Calculated properties

triclinic CrGeF6 (P-1, triclinic), in the CuGeF6 lattice | r2SCAN-L | total magnetic moment per atom: 0.50 μB/atom
trigonal La2YO3 (lanthanum yttrium oxide) (P-3m1, trigonal), biaxially strained by +1.2% in the (0001) plane | GAM | average volume per atom: 16.9 Å³ per atom
hexagonal Hf2GaN (hafnium gallium nitride) (P63/mmc, hexagonal) | HISS | average volume per atom: 15.3 Å³ per atom
monoclinic Au2AgPt3Ca3Sr3 (C2, monoclinic) | r2SCAN+D3(BJ) | average volume per atom: 25.4 Å³ per atom
trigonal Ag2CaSeTe (P3m1, trigonal) | PBEsol | conduction-band effective mass: 0.08 m₀
tetragonal YVSe4 (yttrium vanadium selenide) (I41/a, tetragonal) | PBEsol | average volume per atom: 24.2 Å³ per atom
orthorhombic SnHf2GeO8 (Cmmm, orthorhombic) | evGW0@r2SCAN | computed E_g^dir: 4.108 eV
rhombohedral KLaTl2I6 (potassium lanthanum thallium iodide) (R3, rhombohedral) | PBEsol (remark: without LO-TO splitting) | highest-frequency Γ mode without LO–TO splitting: 130 1/cm
Pb2SeTe (P4/nmm), +2.4% biaxial strain in the (001) plane | HISS | wavenumber of the lowest-lying optical phonon at the Brillouin zone centre (negative if imaginary): -64.48 1/cm
tetragonal intermetallic VTa2Mo (P4/mmm, tetragonal) | HSE06 (remark: doubtful: it includes the strain energy of another functional's geometry) | formation energy from the elements: -0.08 eV atom⁻¹
tetragonal intermetallic TiZr2 (I4/mmm, tetragonal), in the HfZr2 lattice | PBEsol | density of states N(E) averaged over approximately E_F ± 0.2 eV: 1.817 states/eV per atom | mean Fermi velocity ⟨v_F⟩: 2.618 10⁵ m/s | isotropically averaged Drude plasma energy: 4.778 eV | bare in-plane plasma frequency ω_p,ab: 5.108 eV | c-axis Drude plasma frequency: 4.037 eV | ⟨ρλ⟩ (orientational average): 7.238 10⁻¹⁶ Ω m²
tetragonal intermetallic KRb3Sr4Bi4 (I4mm, tetragonal), (001) in-plane biaxial strain of +3.6%, no out-of-plane cell relaxation | PBEsol | wavenumber of the lowest-lying optical phonon at the Brillouin zone centre (negative if imaginary): 13.01 1/cm
rhombohedral CaSrSSe (R3m, rhombohedral) | SevenNet-l3i5 (machine-learned potential) | average volume per atom: 27.2 Å³ per atom
orthorhombic NaLiBeS2 (sodium lithium beryllium sulfide) (Ima2, orthorhombic) | r2SCAN+D3(BJ) | computed E_gap: 4.60 eV
tetragonal intermetallic Ni8Sn (I4/mmm, tetragonal) | LDA | density of states N(E) averaged over approximately E_F ± 0.2 eV: 1.542 states/eV per atom | spin polarisation of the electronic states near the Fermi level: -50.00 % | maximum local spin moment: 0.335 μB
tetragonal Cs2KRbS2 (cesium potassium rubidium sulfide) (P-4m2, tetragonal) | HSE03+SOC | average volume per atom: 41.5 Å³ per atom
tetragonal intermetallic HfTaNbRu3 (P4mm, tetragonal) | HSE12 | density of states N(E) averaged over approximately E_F ± 0.2 eV: 0.655 states/eV per atom
beta-Zn2P2O7 (C2/m) | r2SCAN | ρ_calc: 4.277 g/cm³ | mean NN distance: 1.617 angstrom | length of lattice vector a: 6.564 angstrom | b: 8.264 angstrom | unit-cell edge length c: 4.513 angstrom | conventional-cell β: 104.9 deg [observed: Zn2P2O7 (α, C2/c): density = 4.1 g/cm³ (directly measured density)]
rhombohedral Al5N2As2Sb (R3m, rhombohedral) | PET-OMAD-S (machine-learned potential) | formation energy from the elements: -0.32 eV atom⁻¹
trigonal NaLiBe2P2 (sodium lithium beryllium phosphide) (P-3m1, trigonal) | PBEsol | bulk modulus B: 55 GPa
orthorhombic intermetallic ZrIr2In (Pmmm, orthorhombic) | r2SCAN+SOC (remark: doubtful: it includes the strain energy of another functional's geometry) | formation energy from the elements: -0.64 eV atom⁻¹
monoclinic MgCdZn2S4 (magnesium cadmium zinc sulfide) (Cm, monoclinic) | optB88-vdW | formation energy from the elements: -1.06 eV atom⁻¹
monoclinic InNiO2 (indium nickel oxide) (C2/m, monoclinic) | r2SCAN | density of states N(E) averaged over approximately E_F ± 0.4 eV: 0.426 states/eV per atom | spin polarisation of the electronic states near the Fermi level: 93.59 % | Γ-point frequency of the computational cell's topmost phonon branch: 512.9 1/cm
SrRhGe2Si (I4mm) | SevenNet-0 (machine-learned potential) | formation energy from the elements: -0.62 eV atom⁻¹